## AlRh in Pm-3m, No. 221, O atoms randomly occupying interstitial sites, 6.1 per 100 lattice sites
LDA on PBEsol geometries results
density of states at the Fermi level: 0.25 states/(eV atom)

## wurtzite BeO in P63mc, No. 186, Li_{Be} center
r²SCAN results
distance from the Li atom to its nearest neighbour, O (charge 0): 1.77 Å
displacement of the Li atom from the lattice site (charge 0): 0.09 Å

## a free-standing (011) film of 8 cation layers cut from polar orthorhombic (Pca21) HfO2, polar axis c, 1×2 cell, with 3 × (OH⁻ added on the positive face and H⁺ added on the negative face) per 74 Å² cell
r2SCAN+rVV10 results
remark: the same calculation in HSE06 missed its lab check; it may have no barrier to the lower form; sensitive to the arrangement of H; only metastable; the k-mesh can miss a band edge
ionisation energy (from the bulk band edge, polarization's positive face): 8.17 eV
ionisation energy (from the bulk band edge, polarization's negative face): 5.94 eV

## non-crystalline Ga-Zn oxide of metal composition Ga:Zn = 1:2, O atom (bonded to 2 Ga and 1 Zn; to 2 Ga and 2 Zn without the defect; 3.46 Å from the defect) at an O vacancy holding one H (charge -1; as H on metal; the missing O was bonded to 1 Ga and 3 Zn; nearest metals Zn at 1.5 Å, Zn at 1.6 Å, Zn at 1.8 Å, Zn at 2.0 Å and Zn at 3.3 Å)
LAK on r2SCAN geometries results
remark: such values missed their lab check; a learned potential made the glass; metals trap two of the electrons, and in HSE06 such forms are almost never as stable as charge +1
quadrupole coupling C_Q of ¹⁷O: 4.49 MHz